First-principles data

According to HISS, GaAgTe$_{2}$ (space group R3m) has a D(E) averaged from about 0.4 eV below to about 0.4 eV above E$_{F}$ of 0.092 states/eV per atom. At the DFT (LDA) level, SnTaTi$_{2}$ (space group P4$_{2}$/mmc) shows a D(E) averaged from about 0.4 eV below to about 0.4 eV above E$_{F}$ of 1.418 states/eV per atom. According to SCAN+rVV10, the point defect Cl$_{\mathrm{Te}}$ in kotulskite (PdTe) (space group P6$_{3}$/mmc) (1-in-16 replacement) has a D(E) averaged from about 0.4 eV below to about 0.4 eV above E$_{F}$ of 0.509 states/eV per atom. At the r2SCAN+D3(BJ) level, AlZnY$_{2}$ (space group Amm2) shows a D(E) averaged from about 0.4 eV below to about 0.4 eV above E$_{F}$ of 0.878 states/eV per atom. At the SCAN+rVV10 level, a neutral Cd vacancy in Pd5CdP (space group P4/mmm) (28-atom cell) shows a D(E) averaged from about 0.4 eV below to about 0.4 eV above E$_{F}$ of 0.507 states/eV per atom. According to DFT (r2SCAN), the neutral point defect Au$_{\mathrm{Sc}}$ in ZnAu$_{2}$Sc$_{2}$Mg$_{3}$ (space group P$\bar{4}$m2) (32-site supercell) has a D(E) averaged from about 0.4 eV below to about 0.4 eV above E$_{F}$ of 0.474 states/eV per atom. At the optPBE-vdW level, SrMgPt2Sn (space group I-4m2) shows a D(E) averaged from about 0.4 eV below to about 0.4 eV above E$_{F}$ of 0.476 states/eV per atom. According to DFT (PBEsol), a neutral Zn vacancy in Ag4Zn3 (space group Cmmm) (28-atom cell) has a D(E) averaged from about 0.4 eV below to about 0.4 eV above E$_{F}$ of 0.302 states/eV per atom. According to DFT (PBEsol), the neutral point defect Vac$_{\mathrm{Ni}}$ (next to 8 Al, 4 Ni and 2 Ru) in Al$_{3}$Ni$_{2}$Ru$_{3}$Ti$_{2}$ (space group P4mm) (40-site supercell) has a D(E) averaged from about 0.4 eV below to about 0.4 eV above E$_{F}$ of 0.455 states/eV per atom. At the DFT (r2SCAN) level, Hf2ZrTiSi8 (space group C222) shows a D(E) averaged from about 0.4 eV below to about 0.4 eV above E$_{F}$ of 0.317 states/eV per atom. According to DFT (LDA), the point defect Pd$_{\mathrm{Pt}}$ (site 1 of 2) in Pt$_{3}$Nb (space group I4/mmm) (16.7% Pd doping) has a D(E) averaged from about 0.4 eV below to about 0.4 eV above E$_{F}$ of 0.537 states/eV per atom. At the r2SCAN+D3(BJ) level, a neutral Te-on-S antisite (site 6 of 7) in Mo2V2S7Te (space group P3m1) (36-atom cell) (remark: doubtful) shows a D(E) averaged from about 0.4 eV below to about 0.4 eV above E$_{F}$ of 0.206 states/eV per atom. According to HSE06+D3(BJ), Te substituting for S (site 3 of 3) in Ta2WS5Se (space group Cm) (1 in 20) has a D(E) averaged from about 0.4 eV below to about 0.4 eV above E$_{F}$ of 0.329 states/eV per atom. According to DFT (PBEsol), AlZnCuBa (space group R3m) has a D(E) averaged from about 0.4 eV below to about 0.4 eV above E$_{F}$ of 0.561 states/eV per atom. At the DFT (r2SCAN) level, the point defect Ga$_{\mathrm{Al}}$ (8-fold site) in Al$_{3}$Pd$_{5}$ (space group Pbam) (1-in-12 replacement) shows a D(E) averaged from about 0.4 eV below to about 0.4 eV above E$_{F}$ of 0.320 states/eV per atom. At the HSE03 level, AuAl (space group P-31m) shows a D(E) averaged from about 0.4 eV below to about 0.4 eV above E$_{F}$ of 0.176 states/eV per atom.